Task: estimate the r2SCAN result for Y2Au5Zn5 (Pmmm).
Answer: DOS(EF) 0.44 per eV per atom